First-principles data

Ni2CuSn2 (space group #156) by PET-OMat-S (machine-learned potential) => C44 45.36 GPa, νH 0.314, vL (polycrystal) 4.655 km s⁻¹, vt (polycrystal) 2.426 km s⁻¹, Debye characteristic temperature from elastic data 319.8 K
Mn2V3AlS8 (space group #166) by PET-OMat-S (machine-learned potential) => C44 25.36 GPa, νH 0.392, vL (polycrystal) 5.384 km s⁻¹, vt (polycrystal) 2.273 km s⁻¹, Debye characteristic temperature from elastic data 288.8 K
MnFePd2Ni4 (space group #123) by PET-OMat-S (machine-learned potential) => C44 117.4 GPa, νH 0.291, vL (polycrystal) 5.457 km s⁻¹, vt (polycrystal) 2.961 km s⁻¹, Debye characteristic temperature from elastic data 424.4 K
SiP4Se7 (space group #164) by rVV10 => C44 24.22 GPa, νH 0.256
AgAl2AsSe2 (space group #119) by PET-OMat-S (machine-learned potential) => C44 27.95 GPa, νH 0.314, vL (polycrystal) 4.430 km s⁻¹, vt (polycrystal) 2.308 km s⁻¹, Debye characteristic temperature from elastic data 263.7 K
VMnGaC (space group P63mc) by MACE-MPA-0 (machine-learned potential) => C44 108.8 GPa, νH 0.261, vL (polycrystal) 6.608 km s⁻¹, vt (polycrystal) 3.760 km s⁻¹, Debye characteristic temperature from elastic data 553.0 K
CrCo5 (space group #189) by PET-OMat-S (machine-learned potential) => C44 95.30 GPa, νH 0.195, vL (polycrystal) 5.699 km s⁻¹, vt (polycrystal) 3.506 km s⁻¹, Debye characteristic temperature from elastic data 521.1 K
Sc2RuAu (space group #225) by vdW-DF-C09 => C44 64.11 GPa, νH 0.379, vL (polycrystal) 4.686 km s⁻¹, vt (polycrystal) 2.072 km s⁻¹, Debye characteristic temperature from elastic data 269.9 K
Ni5CdAs (space group #123) by PET-OMat-S (machine-learned potential) => C44 59.45 GPa, νH 0.357, vL (polycrystal) 4.976 km s⁻¹, vt (polycrystal) 2.343 km s⁻¹, Debye characteristic temperature from elastic data 332.8 K
ScIrPdB2 (space group #119), same cell size and shape as ScIrCoB2 by MACE-MPA-0 (machine-learned potential) => C44 113.8 GPa, νH 0.376, vL (polycrystal) 6.911 km s⁻¹, vt (polycrystal) 3.076 km s⁻¹, Debye characteristic temperature from elastic data 462.2 K
Cs2MnBr4 (space group I4/mmm) by MACE-MPA-0 (machine-learned potential) (remark: not the ground state) => C44 3.60 GPa, νH 0.195, vL (polycrystal) 1.919 km s⁻¹, vt (polycrystal) 1.182 km s⁻¹, Debye characteristic temperature from elastic data 113.9 K
Ti5WMn4 (space group #123) by MACE-MPA-0 (machine-learned potential) => C44 42.60 GPa, νH 0.359, vL (polycrystal) 5.488 km s⁻¹, vt (polycrystal) 2.571 km s⁻¹, Debye characteristic temperature from elastic data 359.1 K